DFT results

iridium cobalt silicide (IrCoSi2) [Pmn21] by r²SCAN -> volume 12.8 Å³/atom
Co2PtNiAlSi [I212121], biaxially strained by -1.5% in the (100) plane by PBEsol -> volume 13.1 Å³/atom
yttrium iridium hydride (YIrH6) [R-3m] by rVV10 -> volume 8.5 Å³/atom
cesium yttrium cadmium iodide (CsYCdI6) [P312] by PBE0-1/3 -> volume 50.9 Å³/atom